DFT results

1. wurtzite AlN [#186], C–C complex (C<sub>N</sub>–C<sub>N</sub>), charge +3, spin 1/2, about Cs symmetry, nucleus: Al with 3 N at 1.85 Å and 1 C at 2.24 Å, 3.15 Å from the atom with the most spin, mean of 2 alike: DFT-HSE06 (remark: the isotropic part lacks core polarization) smallest-magnitude principal component of A(²⁷Al) 3.96 MHz, intermediate-magnitude principal value of the ²⁷Al hyperfine tensor 4.25 MHz, largest-magnitude principal component of A(²⁷Al) 12.4 MHz
2. corundum (Al<sub>2</sub>O<sub>3</sub>), Y–H complex (Y<sub>Al</sub>–H<sub>i</sub>), charge 0, spin 1/2, about C1 symmetry, nucleus: Al with 6 O at 1.87 to 1.97 Å and 1 H at 1.91 Å, 1.91 Å from the atom with the most spin: DFT-HSE06 (remark: this charge is never the stable one; the isotropic part lacks core polarization) smallest-magnitude principal component of A(²⁷Al) -22.1 MHz, intermediate-magnitude principal value of the ²⁷Al hyperfine tensor -31.8 MHz, largest-magnitude principal component of A(²⁷Al) -31.9 MHz
3. HfO<sub>4</sub>Zr [#7], Al–W complex (Al<sub>Hf</sub>–W<sub>Hf</sub>), polar orthorhombic phase, Hf and Zr in alternate (001) planes, charge -2, spin 3/2, about C1 symmetry, nucleus: Al with 6 O at 1.87 to 2.12 Å, part of the defect, 3.71 Å from the atom with the most spin: DFT-HSE06 (remark: the isotropic part lacks core polarization) smallest-magnitude principal component of A(²⁷Al) 1.09 MHz, intermediate-magnitude principal value of the ²⁷Al hyperfine tensor 1.25 MHz, largest-magnitude principal component of A(²⁷Al) 2.53 MHz